{"formula": "delta-MoN", "sg": "P63mc, No. 186", "case": "La dopant on a Mo site (La_{Mo}) (site 1 of 2), on 1 of 16 sublattice sites", "xc": "DFT-r2SCAN", "mean density of states in a window of roughly ±0.4 eV centred on EF [states/eV per atom]": 0.413}
{"formula": "InAlS2", "sg": "C2/m", "xc": "SevenNet-0 (machine-learned potential)", "bulk elastic modulus [GPa]": 12}
{"formula": "2H-WSe2", "sg": "P63/mmc, No. 194", "case": "Rh dopant on a W site (Rh_{W}), dopant: Rh, 12.5%", "xc": "r2SCAN+D3(BJ)", "a [Å]": 3.301, "c-axis lattice parameter [Å]": 13.04, "mean dopant-site bond length (CN = 6) [Å]": 2.558, "ΔV_atom/V_atom [%]": 0.505}
{"formula": "Ba4NiSbO8", "sg": "P2/m, No. 10", "xc": "PBEsol+SOC", "max. atomic spin moment ms [μ_B]": 0.803, "magnitude of the largest atomic orbital magnetic moment [μ_B]": 0.063}
{"formula": "Sc2Zn2Sn", "case": "(100) film, about 10 Å thick (on the ordered crystal's own axes), with Lu for the outermost Sc", "xc": "DFT-r2SCAN", "calculated bandgap [eV]": 0.00}
{"formula": "HgAlGa3Sb4Te", "sg": "Pm, No. 6", "xc": "DFT-r2SCAN", "calculated density [g/cc]": 5.792, "mean nearest-neighbour distance [Å]": 2.660, "a [Å]": 7.584, "lattice parameter b [Å]": 4.399, "c-axis lattice parameter [Å]": 18.24, "β angle of the conventional unit cell [°]": 97.84}
{"formula": "InAlAsSb", "sg": "Pmmn", "case": "(100) surface, 17.5 Å film", "xc": "DFT-PBEsol", "WF [eV]": 4.15}
{"formula": "Na2SVO4F3", "sg": "P-1", "case": "neutral O vacancy (site 1 of 4), 44-atom cell", "xc": "CAM-B3LYP", "remark": "doubtful", "calculated widest gap in the density of states around EF [eV]": 6.804}